formula  system  method  remark  energy change from the stoichiometric interface (relative to F2 at 0 K, uncorrected) [eV per F added]
a shorted capacitor of wurtzite Al0.67Sc0.33N (0001) between Mo(110) electrodes  8 cation planes thick, ordered alloy with zigzag chains of the rarer cation, bcc Mo strained to fit the film, single domain, with 1/3 F added for each outermost cation at its top interface, polarized toward the top interface  RPBE on r²SCAN+rVV10 geometries  not checked against measurements; includes any change in the interface's reconstruction  -3.21